Computed values

PBE predicts that trigonal Na₂LiClBr₂ (space group #156) has a formation energy per atom of -1.70 eV atom⁻¹.